Computed values

formula	symmetry	system	functional	remark	isotropic ¹⁷O hyperfine constant A_iso [MHz]	anisotropic part b of the ¹⁷O hyperfine interaction (A∥ = a_iso + 2b) [MHz]	CQ(¹⁷O) [MHz]	local spin population from Voronoi analysis [electrons]
monoclinic HfO2	P21/c	Se on O's site, charge +1, spin 1/2, on the O site with 3 Hf at a mean 2.08 Å, about C1 symmetry, nucleus: O with 3 Hf at 2.08 to 2.19 Å, 2.55 Å from the atom with the most spin	DD-PBE0 on HSE06 geometries	this charge is never the stable one	-12.7	-8.05	-1.37	0.049